Calculated properties

ωB97M-V//r2SCAN+rVV10 gives the reaction Mg(THF)* + THF(g) → Mg(THF)2* at a top Mg atom (originally bonded to 5 F) on (110) MgF2 surface (1.58 nm² cell) (remark: not checked against measurements; a state may be metastable) an energy of reaction for ligand uptake of 0.17 eV. binary-encounter-Bethe (BEB) theory on G0W0 levels//ωB97X-D3(BJ) predicts that gaseous Ni(C2Me2)(CO)3 (name: (2-butyne)tricarbonylnickel) (remark: not checked against measurements) has a rate coefficient for ionization by electron impact (Maxwell–Boltzmann distribution, k_BT_e = 2 eV) of 7.7e-16 m³/s, a rate coefficient for ionization by electron impact (Maxwell–Boltzmann distribution, k_BT_e = 3 eV) of 4.7e-15 m³/s, a rate coefficient for ionization by electron impact (Maxwell–Boltzmann distribution, k_BT_e = 5 eV) of 2.7e-14 m³/s and a rate coefficient for ionization by electron impact (Maxwell–Boltzmann distribution, k_BT_e = 10 eV) of 1.4e-13 m³/s. optB88-vdW//rev-vdW-DF2 predicts that the reaction Ru(Me-amd)2(CO)2* → Ru(CH3NC(CH3)NCH2)(Me-amd)(CO)2* + H* on Al-terminated RuAl(100) precovered with 2.5 CH3 per nm² (1.61 nm² cell, Me-amd: N,N'-dimethylacetamidinate) (remark: the same calculation in rev-vdW-DF2 missed its lab check on clean surfaces' barriers; the barrier may be far too high, as the path may not begin at the reactant's lowest pose; any barrier to entering the layer is left out) has a transition-state energy relative to the gas-phase reactant of -1.40 eV. ωB97M-V/C-PCM//B3LYP-D4 gives W–O bond cleavage in WO2(OH)-OWO2OH (a cluster model of WO3) by F⁻ in aqueous solution (6 further explicit waters, etchant at 1 mol/L, a path on which the metal first binds the new group) (remark: this method missed its lab check; the metal has fewer neighbors than in many solids, so may react far more easily than its film; the metal may hold too few waters; ωB97M-V's barriers on metals are below measured ones; forms with a further bridge, which can be much lower, were left out) a Gibbs energy of activation at 25 °C taken as the largest increase from the reactants or any preceding minimum of 42.1 kJ mol⁻¹ and a per-bond log10 TST rate (rate in s⁻¹) for 1 M etchant at T = 25 °C of 5.4.